cubic Al in Fm-3m, La(Al) defect by PBEsol + defect scattering theory → Δρ_0/c in the dilute limit 5.55 μΩ cm per at.%
a-SiO2 with an OH site density of 4.1 sites/nm², reaction [C2H3O2]* + RuCp2 → C5H5* + [C2H3O2]Ru(C5H5) (RuCp2 = bis(cyclopentadienyl)ruthenium) at a full inhibitor layer of acetic acid (bound by AcOH + OH* → C2H3O2* + H2O; 3.4 per nm²), surface cell area 1.45 nm², p = 10 Pa by transition-state theory on optB88-vdW//r²SCAN+rVV10 (remark: not checked against measurements; from a constrained structure, not a true saddle; one patch of a glass that a learned potential made; the slab has a lower form; with estimated vibrations) → decadic logarithm of the rate coefficient in s⁻¹ for reaction out of the adsorbed state at 250 °C -24.0
InGaZnO4 (amorphous, low density, 5.53 g/cm³), In atom (neighbours O at 2.11, 2.12, 2.17, 2.21 and 2.31 Å; H at 1.91 Å; nearest metal Ga at 3.27 Å; 1.92 Å from the defect) at interstitial H (charge -1; as H on metal; nearest metals In at 1.9 Å, In at 2.0 Å, Zn at 2.2 Å, Ga at 3.2 Å and Zn at 3.3 Å) by LAK on r²SCAN geometries (remark: such values missed their lab check, which had only other elements; a learned potential made the glass; usually not the lowest form at this charge) → ¹¹⁵In quadrupolar coupling constant C_Q 186 MHz, η (EFG) 0.64
Si impurity in the Σ19 (116)[1-10] symmetric tilt boundary of bcc molybdenum, substitutional at Mo site, 1.63 solute atoms/nm² by LAK + Landauer transport (remark: the same calculation in r2SCAN missed its lab check on pure metals' clean boundaries; may not be converged) → increase in resistance-area product over the clean boundary 0.038 fΩ m², specific resistance 0.935 fΩ m², mean probability of electron backscattering at the interface 52.7 %, Landauer conductance divided by cross-sectional area 0.5632 ×10¹⁵ S/m²
ε-TaN in P-62m by rev-vdW-DF2 (remark: not checked against measurements) → harmonic formation enthalpy at 298 K relative to solid Ta and gaseous N2 at 1 bar -1.312 eV/atom
reaction NiO(Cp)* → NiO* + (Cp)* on Ni(111) by harmonic transition-state theory on r²SCAN+rVV10//rev-vdW-DF2 (remark: the same calculation in rev-vdW-DF2 missed its lab check on barriers) → log10 k_f(200 °C) in s⁻¹ 8.2, log10 k_f(300 °C) in s⁻¹ 9.1, log10 k_f(400 °C) in s⁻¹ 9.7, 300 °C reverse rate constant per site at unit coverages, log10(k/s⁻¹) 10.0
the reaction Ir(cod)(Cp)* + O* → Ir(cod)* + cyclo[CH(O)CHCHCHCH]* on Ir(211), cod: 1,5-cyclooctadiene by r²SCAN+rVV10//rev-vdW-DF2 (remark: this method puts whole depositions too far uphill) → Δ_rE for separately adsorbed species -3.11 eV
Al(N(CH3)2)2I* on Al3Sc(111) with mixed Al/Sc termination by rev-vdW-DF2 (remark: this method missed its lab check on binding energies; some starts fell apart, so it may be short-lived) → free energy of adsorption with harmonic vibrational contributions at 200 °C and 10 Pa -0.62 eV, free energy of adsorption with harmonic vibrational contributions at 300 °C and 10 Pa -0.29 eV, free energy of adsorption with harmonic vibrational contributions at 400 °C and 10 Pa 0.02 eV
gaseous [MgBr2]2, name: magnesium dibromide dimer by r²SCAN-D4//ωB97X-D3(BJ) (remark: this method's mean absolute error is over its lab check's limit) → vertical ionization energy 9.38 eV
amorphous In-Ga oxide (In:Ga = 2:1), In atom (neighbours O at 2.02, 2.09, 2.10, 2.19 and 2.29 Å; nearest metal In at 3.22 Å; 2.44 Å from the defect) at an O vacancy (charge +2; the missing O was bonded to 1 In and 2 Ga; nearest metals Ga at 2.1 Å, In at 2.4 Å, Ga at 2.6 Å, In at 3.3 Å and In at 3.3 Å) by LAK on r²SCAN geometries (remark: such values missed their lab check, which had only other elements; a learned potential made the glass) → ¹¹⁵In quadrupolar coupling constant C_Q -307 MHz, η (EFG) 0.50
Ge(110), with one H on each top Ge atom, etch step (*Ge)(*GeH)2GeH + H2O(g) + H2O(g) → (*GeH)2GeH(OH) + *GeH + H2O(g) (H2O breaking the Ge-Ge back bond, with a second H2O as the proton's relay), 1.36 nm² cell by transition-state theory on HSE06-D3(BJ)//r²SCAN+rVV10 (remark: r2SCAN+rVV10 missed its lab check on barriers) → log10(k/s⁻¹) for barrier crossing from the adsorbed state at 25 °C -20.7, log10(k/s⁻¹) for barrier crossing from the adsorbed state at 250 °C -7.9, log10(k/s⁻¹) for barrier crossing from the adsorbed state at 600 °C -1.3
gas-phase reaction CdEt2 → CdHEt + C2H4 by ωB97M-V//PBE0-D3(BJ) (remark: not checked against measurements) → enthalpy of activation at 298 K (one step) 207.6 kJ/mol, one-step Gibbs energy of the transition state relative to the reactants at 298 K and 1 bar 210 kJ/mol, one-step Gibbs energy of the transition state relative to the reactants at 500 K and 1 bar 211 kJ/mol, one-step Gibbs energy of the transition state relative to the reactants at 700 K and 1 bar 212 kJ/mol
cubic NiAl in Pm-3m, (5 5 -1) face, unreconstructed stepped surface with (110) terraces, edge termination favoured by PBEsol at midpoint chemical potentials, minimum coordination number 7 (on Al), Al-enriched by 0.5 atoms per period vs. bulk and terraces by LDA on rescaled PBEsol geometries (remark: not checked against measurements) → workfunction 4.8 eV
post-reactive complex for In(CH3)3 + SiCl4 → In(CH3)2Cl + SiCl3CH3 (ligand exchange, gas phase), multiplicity = 1 by ωB97M-V//ωB97X-D3(BJ) (remark: not checked against measurements) → enthalpy minus the summed enthalpies of the isolated reactants, all at 298 K -120.9 kJ/mol
Si0.5Ge0.5(100)-(2×1), with one H on each dimer atom, reaction Si-H* + PH3 → Si-PH2* + H2, 1.22 nm² cell by r²SCAN+rVV10 (remark: this method missed its lab check on barriers; one random arrangement of the alloy) → activation barrier from the adsorbed state 2.08 eV, TS energy relative to separated reactants 1.86 eV
gaseous POCl2⁺, singlet, cation of: dichlorooxophosphorus by ωB97X-D3(BJ) → q_Hirshfeld(P) 0.66 e, q_Hirshfeld(O) -0.18 e, Hirshfeld charge per Cl atom 0.26 e